Formula & Symmetry & Functional & Remark & Formation enthalpy [eV per atom] \\
\hline
Sr$_{3}$SSe$_{2}$ & Immm & BLYP & doubtful: it includes the strain energy of another functional's geometry & -2.20 \\